Simulation summary

PET-OMat-S (machine-learned potential) predicts that monoclinic FePtSi2 [P21] has a G_VRH of 58.21 GPa, a Young's modulus E in the Hill approximation of 159.0 GPa, a ν_VRH of 0.365, a longitudinal wave velocity of the polycrystalline aggregate of 5.218 km/s, a polycrystalline transverse sound velocity of 2.404 km/s and an elastic Debye temperature θD of 346.0 K. SevenNet-l3i5+D3(BJ) (machine-learned potential) predicts that rhombohedral In3GaO6 [R3] has a mixing enthalpy with respect to R-3c In2O3 and R-3c Ga2O3 of 17.97 meV atom⁻¹. PBE gives a (100) slab of tetragonal LaIrNiAs2 [P4/nmm] (d_slab = 4.4 Å) a mean NN distance of 2.482 Å, a height difference between the highest and lowest nuclei in the film of 2.924 Å and a min. internuclear distance of 2.376 Å. HSE06 predicts that monoclinic K4AgAuSb2 [C2/m] has a computed band gap of 1.40 eV. PET-OMAD-S (machine-learned potential) predicts that a neutral vacant zirconium site in tetragonal ZrCuSi2 [P4/nmm] (relative to the pure elements, supercell of 32 atoms) has a ΔEf of 4.59 eV. revPBE predicts that a (010) slab of orthorhombic Mn3S2Se [Immm] (d_slab = 7.3 Å) has a workfunction of 3.61 eV. MACE-MPA-0 (machine-learned potential) gives a (010) slab of orthorhombic AlBN2 [Pmc21] (d_slab = 20.1 Å) an E_surf of 2.26 J/m2. PBE predicts that the (001) surface of Fe4Co [I4/mmm] (7.1 Å film) has a mean NN distance of 2.448 Å, a height difference between the highest and lowest nuclei in the film of 5.641 Å and a min. internuclear distance of 2.445 Å. PBEsol predicts that a (100) slab of orthorhombic ZnGeN2 (d_slab = 10.9 Å) has an ionisation energy of 5.58 eV. r2SCAN gives La2Zn6Ge3 [P-62m] a formation energy per atom of -0.52 eV per atom. PBEsol gives Ag substituting for Zn in YZnGaO4 [R3m] (1 in 4) a unit-cell edge length a of 3.478 Å, a unit-cell parameter c of 25.03 Å, a mean distance between the dopant and its 4 nearest neighbours of 2.200 Å and a change in average atomic volume of 1.928 %. r2SCAN predicts that a (11-20) slab of trigonal InGaAs2 [P3m1] (d_slab = 4.1 Å) has an E_surf of 0.44 J/m2. rev-vdW-DF2 predicts that a neutral Ti vacancy in TiSnSe4 [P-3m1] (24-atom cell) has an electronic density of states near the Fermi level (within about 0.4 eV) of 0.322 states/eV per atom. MACE-MPA-0 (machine-learned potential) gives cubic Pb2TiSnO6 [Fm-3m] a mean atomic volume of 13.3 A^3/atom. r2SCAN gives selenium-site antimony (next to 1 Mg and 3 Zn) in trigonal Mg3Zn3TeSe5 [P31m] (doped with 20% antimony) a unit-cell edge length a of 7.228 Å, a unit-cell parameter c of 7.022 Å, a mean distance between the dopant and its 4 nearest neighbours of 2.670 Å and a change in average atomic volume of 4.034 %. PBE+D3(BJ) gives a two-dimensional structure of monoclinic PdTaNbSe6 [Cm] (layer count 1) a cleavage energy of 0.54 J/m2. PBE gives a (11-20) slab of hexagonal HfTiN2 [P-6m2] (d_slab = 4.6 Å) a mean NN distance of 2.016 Å, a height difference between the highest and lowest nuclei in the film of 2.963 Å and a min. internuclear distance of 1.926 Å. PBEsol predicts that silicon-site indium in orthorhombic TiVSiGe [Pmm2] (doped with 12.5% indium) has an electronic density of states near the Fermi level (within about 0.4 eV) of 0.709 states/eV per atom. SevenNet-l3i5 (machine-learned potential) gives a (001) slab of cubic NiO [Fm-3m] (d_slab = 12.6 Å) (remark: not the ground state) an E_surf of 1.28 J/m2. HSE06@PBE gives a two-dimensional structure of monoclinic SnGeS2Se2 [Pm] (2 layers thick) (remark: doubtful) an ionisation energy of 6.67 eV. PBE+D3(BJ) gives a two-dimensional structure of monoclinic WMoS4 [Pm] (2 layers thick) a mean NN distance of 2.403 Å, a separation of the outermost nuclei along the surface normal of 9.186 Å and an average interlayer spacing of 6.045 Å. SevenNet-0+D3(BJ) (machine-learned potential) gives a two-dimensional structure of α-PtO2 [P-3m1] (4 layers thick) a cleavage energy of 0.48 J/m2. PBEsol gives the (001) surface of CuS2 [Pa-3] (11.4 Å film) a mean NN distance of 2.154 Å, a height difference between the highest and lowest nuclei in the film of 9.789 Å and a min. internuclear distance of 2.038 Å. PBE+D3(BJ) predicts that a two-dimensional structure of monoclinic FeCoO4 [P2/m] (2 layers thick) has an electronic density of states near the Fermi level (within about 0.2 eV) of 0.601 states/eV per atom, a near-EF spin polarization of -87.98 % and a maximum local spin moment of 2.037 Bohr magnetons. rev-vdW-DF2 gives a neutral V interstitial in MoVTe4 [P-6m2] (24-atom cell) an electronic density of states near the Fermi level (within about 0.4 eV) of 0.405 states/eV per atom, a near-EF spin polarization of -35.72 %, a total magnetization of the cell of 2.583 Bohr magnetons and a maximum local spin moment of 0.841 Bohr magnetons. LDA gives the (11-20) surface of Cd3ZnSe4 [P3m1] (8.4 Å film) a conduction band minimum below the vacuum level of 4.32 eV. r2SCAN predicts that neutral antisite titanium on the zirconium sublattice in orthorhombic ZrTiSi2 [Pmn21] (relative to the pure elements, supercell of 32 atoms) (remark: doubtful: it includes the strain energy of another functional's geometry) has a ΔEf of 0.55 eV. rev-vdW-DF2 predicts that chlorine-site selenium in CdCl2-type NiCl2 (-2% equibiaxial strain parallel to (0001), Se doping level 4.17%) has a total magnetization of the cell of 23 Bohr magnetons and a maximum local spin moment of 1.411 Bohr magnetons. PBEsol+D3(BJ) predicts that the neutral oxygen self-interstitial in trigonal MgZn5O6 [P3m1] (36-atom host supercell) has a computed largest spacing between adjacent energy levels near the Fermi level of 0.848 eV and a computed occupied-unoccupied gap of 0.848 eV. PBE predicts that selenium-site antimony in a sheet of GeSe (biaxial ε∥ = -1%, doping level 1 in 16) has a total magnetization of the cell of 1 Bohr magnetons and a maximum local spin moment of 0.204 Bohr magnetons. PBE predicts that orthorhombic SnGeSi6O16 [Fmmm] has a mean atomic volume of 8.8 A^3/atom. PBEsol predicts that the (100) surface of Pt2GeSi [Pmn21] (3.6 Å film) has an E_surf of 1.15 J/m2.